Simulation summary

## GaAl5As2Sb4 (P3m1, no. 156), neutral arsenic antisite on the antimony site (site 4 of 4), 48-atom host supercell, chemical potentials taken from the elemental phases
r2SCAN results
ΔEf: -0.67 eV

## Sr2CaNAs (Imma, no. 74), sulfur incorporated on the arsenic sublattice, 1/6 substitution
HSE06 results
remark: doubtful
total spin moment ms of the cell: 0.500 Bohr magnetons
largest local magnetic moment (spin contribution): 0.011 Bohr magnetons

## Mn2Fe4CoNi5 (Pmm2, no. 25)
PBEsol results
theoretical VBM–CBM gap: 0.00 eV

## VMo (Fd-3m), (311) surface, 11.0 Å film
r2SCAN results
DOS within ~0.2 eV of EF: 0.869 states/eV per atom